## trigonal As1 O6 Te1 Tl1 (P312)
r2SCAN results
formation energy: -1.14 eV per atom

## CsCoS2 (I-42d)
r2SCAN results
formation energy: -0.79 eV per atom

## Sr2LaNbO6 (Pc)
r2SCAN results
formation energy: -3.30 eV per atom

## K2C3O7 (C2)
PBEsol results
formation energy: -1.59 eV per atom

## rhombohedral Be2 Cr1 Cu1 O4 (R-3m)
r2SCAN+U results
formation energy: -2.35 eV per atom

## LiIrO3 (Fddd)
r2SCAN results
formation energy: -1.19 eV per atom

## hexagonal Co2 Fe3 Y1 (P6/mmm)
r2SCAN results
formation energy: -0.09 eV per atom

## monoclinic Fe2 Na3 O6 Pd1 (C2/m)
r2SCAN+U results
formation energy: -1.55 eV per atom

## tetragonal Cu1 Ni2 Ti1 (I4/mmm)
r2SCAN results
formation energy: -0.34 eV per atom

## cubic Mo1 Na1 O6 W1 (F-43m)
PBE results
formation energy: -2.08 eV per atom

## tetragonal Ga1 Mo1 Ni2 (I4/mmm)
PBE results
formation energy: -0.07 eV per atom

## monoclinic Br3 Mo1 Se1 (C2/m)
r2SCAN+rVV10 results
formation energy: -0.60 eV per atom